First-principles data

transition-state theory on rev-vdW-DF2//r²SCAN+rVV10 run on OH-terminated monoclinic HfO2(-111) (2.3 terminal and 2.3 bridging OH nm⁻²), bis(ethylcyclopentadienyl)ruthenium adsorbed on a full inhibitor layer of aniline (bound by aniline + OH* → C6H6N* + H2O; 4.6 per nm²), surface cell area 1.31 nm², p = 10 Pa (remark: not checked against measurements; with estimated vibrations) finished: log10 of the equilibrium fractional coverage by the intact molecule at 250 °C, ignoring reactions = -9.9